Q: What does r2SCAN+D3(BJ)-ATM give for a Ta substitutional on Ti (site 2 of 3) in Na₂Ti₆O₁₃ (space group No. 2) (1 of 12 replaced)?
A: The cell spin magnetic moment is 1 μB and the maximum spin magnetic moment on a single atom is 0.160 μB.

Q: What does r2SCAN meta-GGA give for a Sn substitutional on Li in antifluorite Li₂O (dopant: Sn, 6.25%)?
A: The cell spin magnetic moment is 1 μB and the maximum spin magnetic moment on a single atom is 0.145 μB.

Task: estimate the HSE06 hybrid DFT result for a Sn substitutional on Al (site 1 of 2) in ScAlN₂ (space group No. 156) (1 of 8 replaced) (remark: doubtful).
Answer: cell spin magnetic moment 0.500 μB and maximum spin magnetic moment on a single atom 0.067 μB

Q: What does RS-DDH give for a neutral Pb-on-S antisite defect in MgPb₂SSe₂ (space group No. 156) (24-atom simulation cell) (remark: doubtful)?
A: The cell spin magnetic moment is 0.500 μB and the maximum spin magnetic moment on a single atom is 0.082 μB.

Q: What does MS1 give for a neutral H interstitial defect in Li₂CaHfF₈ (space group No. 82) (24-atom simulation cell)?
A: The cell spin magnetic moment is 1 μB.

Task: estimate the HSE06+D3(BJ) result for a Gd substitutional on Hf (10-fold site) in Hf₃Te₂ (space group No. 139) (1 of 15 replaced).
Answer: cell spin magnetic moment 5.744 μB and maximum spin magnetic moment on a single atom 7.293 μB

Q: What does r2SCAN+D3(BJ) give for the neutral Au vacancy in K₂AuAgO₄ (space group No. 38) (32-atom simulation cell) (remark: doubtful: it relaxed to a cell whose proportions differ from the given one's by over 8%)?
A: The cell spin magnetic moment is 3 μB and the maximum spin magnetic moment on a single atom is 0.730 μB.

Q: What does r2SCAN+rVV10 give for Mn substituting for B in chalcopyrite CuBSe2 (space group I-42d) (1 in 10)?
A: The cell spin magnetic moment is 4.058 μB and the maximum spin magnetic moment on a single atom is 4.088 μB.

Task: estimate the vdW-DF-cx result for a neutral I vacancy in NbCl2BrI (space group Immm) (30-atom cell).
Answer: cell spin magnetic moment 0.997 μB and maximum spin magnetic moment on a single atom 0.198 μB

Task: estimate the PBEsol+SOC result for a Ca substitutional on Ti in ramsdellite TiO₂ (dopant: Ca, 25%).
Answer: cell spin magnetic moment 1.999 μB, maximum spin magnetic moment on a single atom 0.858 μB and largest single-atom μ_orb (magnitude) 0.003 μB

Q: What does GGA-PBEsol give for a neutral Ti-on-V antisite in Ti5VAlC3 (space group R3m) (40-atom cell) (remark: doubtful)?
A: The cell spin magnetic moment is 0.000 μB and the maximum spin magnetic moment on a single atom is 0.000 μB.

Task: estimate the DFT-LDA result for Ge substituting for Nb in KNbO3 (space group Amm2) (1 in 8) (remark: doubtful: the moment doesn't fit the electron count, so bands are partly filled on this k-mesh).
Answer: cell spin magnetic moment 0.527 μB and maximum spin magnetic moment on a single atom 0.060 μB

Q: What does LDA+U give for Hg substituting for Li in ilmenite-type LiNbO3 (space group R-3) (1 in 8)?
A: The cell spin magnetic moment is 0.926 μB and the maximum spin magnetic moment on a single atom is 0.287 μB.

Task: estimate the GGA-PBEsol result for a Pb substitutional on Nb in Ba₂LaNbO₆ (space group No. 12) (1 of 4 replaced).
Answer: cell spin magnetic moment 1 μB and maximum spin magnetic moment on a single atom 0.118 μB

Q: What does r2SCAN+rVV10 give for V substituting for Te (site 4 of 5) in Ga7Te10 (space group R32) (1 in 20)?
A: The cell spin magnetic moment is 3 μB and the maximum spin magnetic moment on a single atom is 2.397 μB.

Q: What does AM05 give for the neutral Zn vacancy (site 2 of 5) in MgZn₅O₆ (space group No. 6) (24-atom simulation cell)?
A: The cell spin magnetic moment is 1.957 μB and the maximum spin magnetic moment on a single atom is 0.334 μB.

Task: estimate the r2SCAN meta-GGA result for Fe substituting for Cd in wurtzite CdTe (space group P63mc) (1 in 18).
Answer: cell spin magnetic moment 4 μB and maximum spin magnetic moment on a single atom 3.466 μB

Q: What does GGA-PBEsol give for W substituting for Mg in bridgmanite (MgSiO3) (space group Pnma) (1 in 8) (remark: doubtful: the cell isn't fully relaxed)?
A: The cell spin magnetic moment is 2 μB and the maximum spin magnetic moment on a single atom is 1.029 μB.

Q: What does r2SCAN meta-GGA give for the neutral B vacancy (site 2 of 2) in huntite-type LaFe₃B₄O₁₂ (40-atom simulation cell) (remark: not the ground state)?
A: The cell spin magnetic moment is 27 μB and the maximum spin magnetic moment on a single atom is 4.091 μB.

Q: What does r2SCAN meta-GGA give for a Bi substitutional on Sn in SnWO₅ (space group No. 5) (1 of 4 replaced)?
A: The cell spin magnetic moment is 0.926 μB and the maximum spin magnetic moment on a single atom is 0.225 μB.

Task: estimate the EV93 result for a C substitutional on O (site 3 of 4) in CaAl₂O₄ (space group No. 11) (dopant: C, 6.25%).
Answer: cell spin magnetic moment 1.999 μB and maximum spin magnetic moment on a single atom 0.743 μB

Task: estimate the r2SCAN meta-GGA result for a C substitutional on N (site 1 of 6) in Sc₄InAlN₆ (space group No. 156) (1 of 24 replaced) (remark: doubtful).
Answer: cell spin magnetic moment 0.191 μB and maximum spin magnetic moment on a single atom 0.068 μB

Task: estimate the r2SCAN meta-GGA result for a Si substitutional on Al (site 1 of 2) in Al₂TaNbO₈ (space group No. 8) (1 of 8 replaced) (remark: doubtful).
Answer: cell spin magnetic moment 0.333 μB and maximum spin magnetic moment on a single atom 0.061 μB

Task: estimate the vdW-DF2 result for the neutral Cd vacancy (site 4 of 5) in Cd₅ZnS₄Se₂ (space group No. 8) (24-atom simulation cell) (remark: doubtful: the moment doesn't fit the electron count, so bands are partly filled on this k-mesh).
Answer: cell spin magnetic moment 1.07 μB and maximum spin magnetic moment on a single atom 0.144 μB